First-principles data

Crystal  Symmetry  Case  Functional  Remark  Result
Pca2₁ ZrO2 with 18.8% Yb on cation sites, compensated by vacancies on 4.69% of O sites  -  stress-free, one quasi-random Zr26Yb6O61 cell, single domain, axis 1 the long one and 3 along the polarization as counted from fluorite  HSE06  not checked against measurements; the polar phase is strongly distorted; functionals disagree widely  piezoelectric constant d33 1.7 pm/V; piezoelectric constant d33,f of a clamped film (along c) 0.84 pm/V
Zr2Si  I4/mcm  -  r2SCAN  not checked against measurements  electron-phonon coupling constant λ 0.218; transport electron-phonon coupling constant λ_tr (along a) 0.221; transport electron-phonon coupling constant λ_tr (along c) 0.249; logarithmic average phonon energy ω_log 21.5 meV
substrate-free ZrO2 film with a thickness of 3 cation layers, cut parallel to the (001) plane of the polar Pca21 crystal  -  polar axis c, with 1 × (F⁻ added on the positive face and O replaced by F on the negative face) per 27 Å² cell  r2SCAN+rVV10  the same calculation in HSE06 missed its lab check; the k-mesh can miss a band edge  ionisation energy (from the bulk band edge, polarization's positive face) 6.74 eV; ionisation energy (from the bulk band edge, polarization's negative face) 8.11 eV
free pair of neutral carbon and molybdenum atoms  -  lowest electronic state found, positive if the Mo end is positive  scalar-relativistic r2SCAN  -  dipole moment (0.125 Å apart) 2.43 D; dipole moment (0.15 Å apart) 2.38 D; dipole moment (0.2 Å apart) 2.35 D; dipole moment (0.25 Å apart) 0.77 D; dipole moment (0.3 Å apart) -0.23 D; dipole moment (0.35 Å apart) 0.19 D